[SCAN] Ge1 Mo1 Si3 W1 [Amm2, No. 38]: density of states N(E) averaged over approximately E_F ± 0.2 eV = 0.072 states/eV per atom
[SCAN] hcp Al [P63/mmc], (11-20) surface, 9.9 Å film: density of states N(E) averaged over approximately E_F ± 0.2 eV = 0.470 states/eV per atom
[DFT-PBEsol] Ca1 Sn1 [Cmcm, No. 63]: density of states N(E) averaged over approximately E_F ± 0.2 eV = 0.504 states/eV per atom
[DFT-PBE] TiNbGe2 [Cmmm]: density of states N(E) averaged over approximately E_F ± 0.2 eV = 0.519 states/eV per atom
[DFT-PBEsol] molybdenum mononitride [P63/mmc, No. 194], (10-10)-oriented surface, 12.3 Å thick film: density of states N(E) averaged over approximately E_F ± 0.2 eV = 0.525 states/eV per atom
[vdW-DF-cx] Cr1 Hf1 N3 Ti1 [Imm2, No. 44], (010)-oriented surface, 8.6 Å thick film: density of states N(E) averaged over approximately E_F ± 0.2 eV = 0.253 states/eV per atom, spin polarization near E_F = -46.52 %, largest atomic spin magnetic moment = 3.121 μB
[DFT-PBEsol] Ge1 Ni1 Pt1 Si1 [P21, No. 4], (100)-oriented surface, 14.6 Å thick film: density of states N(E) averaged over approximately E_F ± 0.2 eV = 0.446 states/eV per atom
[rev-vdW-DF2] columbium carbide [F-43m, No. 216]: density of states N(E) averaged over approximately E_F ± 0.2 eV = 0.505 states/eV per atom, ⟨v_F⟩ = 5.292 10⁵ m/s
[DFT-PBEsol] Co2 Ni1 Si6 [P-3m1, No. 164]: density of states N(E) averaged over approximately E_F ± 0.2 eV = 0.238 states/eV per atom
[DFT-PBE] Au2 Ir1 Pt1 [P-6m2, No. 187], (11-20)-oriented surface, 5.5 Å thick film: density of states N(E) averaged over approximately E_F ± 0.2 eV = 0.974 states/eV per atom
[RPBE] rock-salt scandium monoantimonide [Fm-3m, No. 225], (001)-oriented surface, 11.8 Å thick film: density of states N(E) averaged over approximately E_F ± 0.2 eV = 0.169 states/eV per atom
[DFT-PBE] Ag1 Li1, (110)-oriented film, thickness of about 13 Å, with substitution of the outermost Li by Hf: density of states N(E) averaged over approximately E_F ± 0.2 eV = 0.544 states/eV per atom
[r2SCAN+rVV10] S1 Se3 Sn1 Ti1 [Pm, No. 6], two-dimensional structure, number of layers: 2: density of states N(E) averaged over approximately E_F ± 0.2 eV = 0.181 states/eV per atom
[PW91] TaMoN2, (10-10) film, about 7 Å thick, with P for the outermost N: density of states N(E) averaged over approximately E_F ± 0.2 eV = 0.584 states/eV per atom
[PW91] Al2 Co1 Ru1 [P4/mmm, No. 123], (110)-oriented surface, 4.1 Å thick film: density of states N(E) averaged over approximately E_F ± 0.2 eV = 1.409 states/eV per atom
[DFT-PBEsol] Co1 Fe3 Ni1 Pd1 [Cm, No. 8]: density of states N(E) averaged over approximately E_F ± 0.2 eV = 0.836 states/eV per atom, spin polarization near E_F = -56.60 %, largest atomic spin magnetic moment = 2.688 μB